Computed values

tetragonal SrScPd₂Al (I-4m2, #119), Ga-on-Al substitution (GaAl), 1 in 5
functional: HSE
substitution energy: -0.02 eV